Calculated properties

compound, symmetry, theory, reflectivity difference ΔR between polarisations at λ = 555 nm [points]
Sr2LaO3, Immm, r²SCAN, 8
Bi2O4F, C2/c, r²SCAN+rVV10, 12